formula & symmetry & case & theory & remark & result \\
\hline
amorphous ternary oxide containing gallium and zinc in a mole ratio of 1 to 5 & - & O atom (bonded to 1 Ga and 2 Zn; 3.03 Å from the defect) at an O vacancy holding one H (charge +1; as H on metal; the missing O was bonded to 4 Zn; nearest metals Zn at 1.7 Å, Zn at 2.1 Å, Zn at 2.8 Å, Zn at 3.2 Å and Zn at 3.6 Å) & HSE06 on r2SCAN geometries & such values missed their lab check; a learned potential made the glass; includes a lasting rearrangement of the glass & ¹⁷O quadrupole coupling C_Q (eQV_zz/h) 5.23 MHz \\
α-cristobalite SiO$_{2}$(101) surface with 4.9 single silanol groups per nm² & - & O atom (in Cl3H3HfO4Ta; bonded to H and Ta) of the adsorbed product of the step Ta-O-H* + HfCl4 → Ta-O-HfCl3* + HCl (earlier: TaCl5 binds at O-H and loses Cl as HCl, then H2O replaces the grafted group's Cl with OH, releasing HCl (four times)), surface concentration Γ = 0.61 nm⁻² & HSE06 ΔSCF on r2SCAN+rVV10 geometries & not checked against measurements; the product may have lower forms & XPS chemical shift of O 1s vs. O bonded to 2 H in H$_{2}$O(g) -1.35 eV \\
the reaction Ru(CH2CHCH2)2(cod)(g) + 3 H2(g) → Ru(s) + 7 C2H4(g) & - & cod: 1,5-cyclooctadiene & CCSD(T) with measured sublimation enthalpies & - & Δ$_{r}$H(298 K) 1.61 eV \\
SiH$_{3}$CH$_{3}$* on W(110) & - & - & detailed balance with unit sticking on RPBE//rev-vdW-DF2 & the same calculation in rev-vdW-DF2 missed its lab check on binding energies & common logarithm of the desorption rate coefficient k$_{des}$ in s⁻¹ at 200 °C -6.3; common logarithm of the desorption rate coefficient k$_{des}$ in s⁻¹ at 300 °C -2.3; common logarithm of the desorption rate coefficient k$_{des}$ in s⁻¹ at 400 °C 0.4 \\
amorphous phase of InGaZnO$_{4}$ (270 K/ps quench) & - & O atom (bonded to 1 Ga and 3 Zn; 3.93 Å from the defect) at interstitial H (charge +1; as a hydroxyl; nearest metals Ga at 2.3 Å, Zn at 2.5 Å, Zn at 2.7 Å, In at 2.8 Å and In at 3.5 Å) & r2SCAN & not checked against measurements; a learned potential made the glass; includes a lasting rearrangement of the glass; without the cell's charged background, about 0.2 eV higher per unit of positive charge; with the core hole its sign may differ & ΔE$_{B}$(O 1s, initial state) with respect to the pristine-film O average 0.06 eV; initial-state ΔBE(O 1s) vs. the same atom without the defect 0.13 eV \\
cubic titanium nitride (TiN) & #225 & (221)-oriented surface, unreconstructed stepped surface with N-terminated (111) terraces, edge termination ranked second in stability by PBEsol at midpoint chemical potentials, minimum coordination number 2 (on N), N-enriched by 0.33 atoms per period vs. bulk and terraces & r2SCAN+rVV10 on rescaled PBEsol geometries & not checked against measurements; a single point with large forces left, so relaxing it would change the energy; may include a rearrangement that the flat terrace's cell can't make & E$_{surf}$ (chemical potentials midway between the pure elements' limits) 4.7 J m-2 \\
single Rh atom on a pristine 2D GaS sheet, one monolayer thick and freestanding & - & - & rev-vdW-DF2 on r2SCAN+rVV10 geometries & the same calculation in r2SCAN+rVV10 missed its lab check; may not be converged & energy of the transition state for crossing the sheet, with the free atom as zero -2.59 eV \\
adsorbate-free In$_{2}$O$_{3}$(111) (bixbyite) & - & reaction InCl3(PMe3)* + PMe3(g) → InCl3(PMe3)2* at a top In atom (originally bonded to 5 O), 1.78 nm² supercell & rev-vdW-DF2//r2SCAN+rVV10 & not checked against measurements; a state may be metastable & reaction energy for uptake of the ligand -0.89 eV \\
polar orthorhombic (Pca21) ZrO2 with Al on 6.25% of the cation sites and W on 3.12% of the cation sites & - & stress-free, one quasi-random Zr29Al2WO64 cell & r2SCAN & not checked against measurements; uncertain, as one strain is very soft & Hill average of the bulk modulus, K$_{H}$ 176 GPa; shear modulus G (VRH) 81 GPa \\
•C≡Si_3 centre near the polar-face 4H-SiC/SiO$_{2}$ interface & - & 0.8 Å into the 4H-SiC from interface 2, the C face, (000-1), of 4H-SiC against SiO2, total charge 0, reaction: C• + HF → C-F + H & r2SCAN + transition-state theory with a kT/h prefactor & one path at one site in one model; not checked against measurements & log10 of the zero-point-energy-corrected forward reaction frequency in Hz (s⁻¹) at 125 °C -16.0; log10 of the zero-point-energy-corrected forward reaction frequency in Hz (s⁻¹) at 400 °C -3.9; decadic logarithm of the ZPVE-corrected rate constant of the reverse reaction in s⁻¹ at 125 °C 1.2; decadic logarithm of the ZPVE-corrected rate constant of the reverse reaction in s⁻¹ at 400 °C 6.2 \\
the gas-phase ligand exchange Rh(acac)(cod) + AlH3 → RhH(cod) + AlH2(acac) & - & acac: acetylacetonate, cod: 1,5-cyclooctadiene & ωB97X-D3(BJ) & - & R_Rh–O (reacting bond in reactant 1) 2.05 angstrom; Mayer bond order of the reacting Rh-O bond in the first reactant 0.70; Hirshfeld charge q_Rh in reactant 1 0.34 e; second reactant's reacting Al–H bond length 1.59 angstrom; Al–H Mayer bond order in the second reactant (reacting bond) 0.95; Hirshfeld charge on Al in the second reactant 0.49 e \\
dissociative attachment of an electron to an isolated Rh(C3H5) molecule to give the allyl anion and atomic rhodium & - & - & PBE0-D3(BJ)//ωB97X-D3(BJ) & not checked against measurements; a ground state's spin is unsure; an atom's spin-orbit lowering may be too small & thermodynamic threshold energy at 0 K 2.48 eV \\
m-HfO$_{2}$ & - & vanadium replacing Hf, charge state +1 & HSE06 & - & on-site spring constant k$_{min}$ of vanadium in the most compliant direction 21.6 eV/Å²; V self-force constant in the principal direction of intermediate stiffness 26.0 eV/Å²; on-site force constant of V along the stiffest direction 34.8 eV/Å² \\
amorphous Ga2O3 & - & Ga atom (neighbours O at 1.87, 1.92, 1.92 and 1.92 Å; nearest metal Ga at 2.77 Å; 1.81 Å from the defect) at an O vacancy (charge +1; the missing O was bonded to 3 Ga; nearest metals Ga at 1.5 Å, Ga at 1.8 Å, Ga at 2.3 Å, Ga at 3.2 Å and Ga at 3.3 Å) & HSE06 on r2SCAN geometries & not checked against measurements; a learned potential made the glass; this method's Ga and In couplings were 30 to 70% too small in two measured radicals; the isotropic part lacks core polarization; this form is never the stable one in HSE06 & A$_{iso}$(⁶⁹Ga) 750 MHz; principal hyperfine parameter A$_{ii}$(⁶⁹Ga), smallest by absolute value 698 MHz; ⁶⁹Ga hyperfine coupling A$_{yy}$ (intermediate-magnitude principal value) 702 MHz; gallium-69 principal hyperfine parameter A of largest magnitude 849 MHz \\
fluorite-type ScH2 & Fm-3m & r2SCAN structure & r2SCAN & - & ballistic conductance per unit area across the (001) plane 0.543 ×10¹⁵ S/m²; ballistic conductance per unit area across the (110) plane 0.587 ×10¹⁵ S/m²; ballistic conductance per unit area across the (111) plane 0.621 ×10¹⁵ S/m² \\
single Cu adatom on the Mo(110) surface whose outermost layer is one-quarter Pt & - & - & PBEsol & the same calculation in r2SCAN+rVV10 missed its lab check on metal adatoms; the added element's arrangement is assumed & adatom binding energy relative to the free atom (negative = bound) -3.746 eV \\
interstitial O$_{2}$ in a-InGaZnO with In:Ga:Zn = 4:1:1 & - & mean for sites next to voids, Fermi energy at the conduction band edge, with respect to gaseous O$_{2}$ & DD-PBE0 & a learned potential made the glass; not checked against measurements, and a related check on crystals missed; without dispersion & energy required to form the defect in charge state 0 1.09 eV; energy required to form the defect in charge state -1 0.19 eV; energy required to form the defect in charge state -2 -0.48 eV \\
amorphous In-Ga-Zn-O (In:Ga:Zn = 1:1:2) & - & Zn atom (bonded to 4 O; 3.94 Å from the defect) at interstitial H (charge -1; as a hydroxyl; nearest metals Ga at 2.5 Å, Zn at 2.8 Å, In at 2.9 Å, Ga at 3.0 Å and Zn at 3.3 Å) & r2SCAN & such values missed their lab check; a learned potential made the glass; metals trap two of the electrons, and in HSE06 such forms are almost never as stable as charge +1; includes a lasting rearrangement of the glass & C_Q (e²qQ/h) of ⁶⁷Zn -29.0 MHz; asymmetry parameter η of the electric field gradient tensor 0.66 \\
reaction Al(EtCp)(CH3)* → Al(EtCp)* + CH3* on Al/Co-terminated CoAl(110) & - & - & harmonic transition-state theory on RPBE//rev-vdW-DF2 & a much lower path may exist & log₁₀ of the forward rate constant k$_{f}$ (s⁻¹) at 200 °C -6.1; log₁₀ of the forward rate constant k$_{f}$ (s⁻¹) at 300 °C -3.0; log₁₀ of the forward rate constant k$_{f}$ (s⁻¹) at 400 °C -0.9; log10(k$_{rev}$/s⁻¹) at 300 °C, per site at unit coverages -7.9 \\
antipolar Pbca Hf$_{0.5}$Zr$_{0.5}$O$_{2}$ co-doped with 3.12% Y and 3.12% Gd on the cation sublattice and charge-compensated by 1.56% vacancies on the O sublattice & - & 0 GPa, Hf$_{15}$Zr$_{15}$YGdO$_{63}$ quasirandom supercell, single configuration & r2SCAN+rVV10 & - & mean q$_{B}$(Y) 2.25 e; mean q$_{B}$(Hf) 2.73 e; mean q$_{B}$(Zr) 2.69 e; mean q$_{B}$(Gd) 2.18 e; mean q$_{B}$(O) -1.36 e \\
tBuNH2 adsorbed on bare Si(100), with buckled dimers (p(2×2)) & - & coverage 0.85 per nm², intact & r2SCAN+rVV10 & - & energy cost of deforming the surface to its adsorbed geometry 0.32 eV; molecular deformation energy on adsorption 0.11 eV; interaction energy between the deformed adsorbate and the deformed surface -2.34 eV; nonlocal vdW term of the adsorption energy -0.32 eV \\
dissociation of ClNO into NO and Cl in the gas phase & - & - & PBE0-D3(BJ)//ωB97X-D3(BJ) & not checked against measurements & BDE(0 K) 1.67 eV \\
β-N$_{4}$Si$_{3}$ & - & interstitial H atom neighboring P replacing Si (H$_{\mathrm{i}}$–P$_{\mathrm{Si}}$), net spin moment: 0 μB for charge 0, 1 μB for charge -1 & DD-r2SCAN & it has rearranged away from the named sites; one charge is never the lowest (negative U); the carrier changes its orbital on the way; such barriers missed their lab check, and real ones can be far lower & activation barrier for capture of an electron at charge 0, Marcus model 0.00 eV; Marcus barrier for hole capture in charge state -1 1.11 eV \\
the gas-phase reaction Si(nBu)(OMe)3 → SiH(OMe)3 + C4H8 & - & C4H8: 1-butene & r2SCAN-D4//PBE0-D3(BJ) & not checked against measurements & single-step barrier height in enthalpy at 298 K 299.7 kJ mol⁻¹ \\
amorphous In-Ga oxide (In:Ga = 1:1) & - & In atom (with a share of the trapped electrons; neighbours O at 2.15, 2.19, 2.20, 2.20 and 2.50 Å; nearest metal In at 2.78 Å; 3.6 Å from the defect) at interstitial H (charge -1; as a hydroxyl; nearest metals Ga at 2.5 Å, In at 2.7 Å, Ga at 2.8 Å, In at 3.1 Å and Ga at 3.3 Å) & r2SCAN & not checked against measurements; a learned potential made the glass; it may ionize in a larger cell; metals trap two of the electrons, and in HSE06 such forms are almost never as stable as charge +1; includes a lasting rearrangement of the glass; without the cell's charged background, about 0.2 eV higher per unit of positive charge; with the core hole its sign may differ & ΔE$_{B}$(In 1s, initial state) with respect to the pristine-film In average 0.04 eV; initial-state ΔBE(In 1s) vs. the same atom without the defect 0.19 eV \\
amorphous ternary oxide containing indium and zinc in a mole ratio of 1 to 1 & - & O atom (bonded to 4 In at 2.15 to 2.32 Å), no defects, quench #1 & HSE06 on r2SCAN geometries & such values missed their lab check; a learned potential made the glass & ¹⁷O quadrupole coupling C_Q (eQV_zz/h) -3.15 MHz \\
pristine W(110) compared with an amorphous Si$_{3}$N$_{4}$ surface carrying 4.3 NH$_{2}$ and 4.3 NH groups per nm² & - & initial uptake of bis(cyclopentadienyl)dimethylhafnium after the inhibitor acetic acid (100 Pa; a full layer wherever it stays), P$_{prec}$ = 10 Pa & transition-state theory on r2SCAN+rVV10 (no better than guessing on published processes) & this method missed its lab check on sticking probabilities; first steps on ideal surfaces, not a film's selectivity; one patch of a glass that a learned potential made; the slab has a lower form; this approach missed its lab check on selectivity; uptake on Si3N4 is rough; uptake on W(110) may be too low & lg of the substrate-to-substrate uptake rate ratio, W(110) divided by Si$_{3}$N$_{4}$, T = 150 °C -66.1; lg of the substrate-to-substrate uptake rate ratio, W(110) divided by Si$_{3}$N$_{4}$, T = 250 °C -53.7; lg of the substrate-to-substrate uptake rate ratio, W(110) divided by Si$_{3}$N$_{4}$, T = 350 °C -45.2 \\
amorphous In-Ga-Zn-O (In:Ga:Zn = 2:1:1) & - & O atom (neighbours Ga at 1.92 Å (which has 4 O), Zn at 2.00 Å (4 O), In at 2.14 Å (4 O), Zn at 2.24 Å (5 O); 2.98 Å from the defect) at an O vacancy (charge +1; the missing O was bonded to 3 In and 1 Zn; nearest metals In at 1.9 Å, Zn at 2.2 Å, In at 2.3 Å, In at 2.4 Å and Ga at 3.3 Å) & HSE06 on r2SCAN geometries & a learned potential made the glass; this form is never the stable one in HSE06 & spin-up minus spin-down s-electron count in the atomic PAW sphere 0.006 electrons; p component of the local spin magnetization in the PAW sphere 0.075 electrons \\
wurtzite-structure AlN containing 4.17 at.% zinc and 4.17 at.% titanium relative to total cations & - & zero external stress, single Al$_{44}$Zn$_{2}$Ti$_{2}$N$_{48}$ SQS cell, concerted ferroelectric switching via layered hexagonal geometry & r2SCAN+rVV10 & this method missed its lab check; real films switch at far lower fields & intrinsic coercive field from the maximum slope of the switching path, forward 28.5 MV/cm; backward intrinsic coercive field (maximum-slope estimate from the switching path) 28.2 MV/cm \\
zinc-blende AsGa & #216 & interstitial Mo atom (Mo$_{\mathrm{i}}$), neutral charge state & r2SCAN & - & direction-independent on-site spring constant k of molybdenum 11.0 eV/Å² \\
ZB InP & - & interstitial Al atom (Al$_{\mathrm{i}}$) & DD-RSH-CAM & a lower state may be missing; this method missed its lab check on levels & 0–0 transition energy for hole capture starting from charge state +2 0.81 eV; Franck–Condon shift for hole capture at charge +2 0.18 eV; average vibrational quantum for hole capture by a center of charge +2 28 meV; lower bound to the Huang-Rhys S factor for hole capture at a centre in charge state +2 6.5; ΔE$_{b}$ (classical, nonradiative hole capture, q = +2) 0.55 eV; free-to-bound emission peak (radiative hole capture, initial q = +2) 0.63 eV \\
single N-for-O substitution in an amorphous oxide with cation composition In:Ga:Zn = 1:2:1 & - & O site with d(O–Ga) = 1.86 Å and d(O–In) = 2.06, 2.16 Å in the defect-free cell & r2SCAN & a learned potential made the glass; not checked against measurements, and a related check on crystals missed; a single hole may be bound too weakly; one site in one model; may include the glass's own relaxation & donor ionization energy (+/0) 0.92 eV; trap depth E$_{c}$ − E$_{t}$ (0/-) 0.46 eV; trap level E$_{t}$ − E$_{v}$ (+/0) 0.64 eV; acceptor ionization energy (0/-) 1.11 eV \\